Task: estimate the r²SCAN result for Cu$_4$MgSc$_3$(211) (space group #229).
Answer: surface energy 1.5 J/m2

Q: What does r²SCAN give for Au$_7$Cd(110) (space group #139) (remark: perhaps lowered by a distortion)?
A: The surface energy is 0.9 J/m2.

Task: estimate the r²SCAN result for the (211) surface of Th4Ir3 (space group I-43d).
Answer: surface energy 1.2 J/m2

Task: estimate the r²SCAN result for OsZr(210) (space group #221).
Answer: surface energy 2.8 J/m2

Task: estimate the r²SCAN result for the (10-17) surface of ScTi2Mo2Tc2 (space group R-3m).
Answer: surface energy 2.5 J/m2

Task: estimate the r²SCAN result for BeCuGaSe$_3$(20$\bar{1}$) (space group #8).
Answer: surface energy 0.6 J/m2

Task: estimate the r²SCAN result for the (20-3) surface of Zn9C8H12Cl18 (space group C2).
Answer: surface energy 0.2 J/m2

Task: estimate the r²SCAN+U result for the (130) surface of MgNiIr5CdB2 (space group Cmmm) (no spin).
Answer: surface energy 2.0 J/m2

Q: What does r²SCAN+rVV10 give for tantalum oxytribromide(10$\bar{2}$) (space group #12)?
A: The surface energy is 0.1 J/m2.

Q: What does r²SCAN give for Ba$_2$BiO$_6$Sb(10$\bar{1}$) (space group #12)?
A: The surface energy is 0.8 J/m2.

Q: What does r²SCAN+U give for Ba$_2$CdMnO$_4$(10$\bar{1}$1) (space group #152)?
A: The surface energy is 0.8 J/m2.

Task: estimate the r²SCAN result for Ca$_3$CsO(001) (space group #99).
Answer: surface energy 0.1 J/m2

Q: What does r²SCAN give for Cu$_2$MnNSr$_2$(010) (space group #65)?
A: The surface energy is 0.8 J/m2.

Q: What does r²SCAN give for N$_2$YZr(110) (space group #129)?
A: The surface energy is 1.2 J/m2.

Q: What does r²SCAN+rVV10 give for the (0001) surface of Ti13Se10S16 (space group P-3m1)?
A: The surface energy is 0.2 J/m2.

Q: What does r²SCAN give for Ag$_2$Al$_6$Au$_2$Cu$_6$Ni$_3$(010) (space group #65) (NSP calculation)?
A: The surface energy is 1.0 J/m2.